## MnSiN2 in Pna21, +1.5% shear strain between [100] and [001]
PBE results
net spin moment: 0.0 Bohr magnetons per atom

## Se5 Ta1 V1 in No. 107
PBEsol+U results
net spin moment: 0.1 Bohr magnetons per atom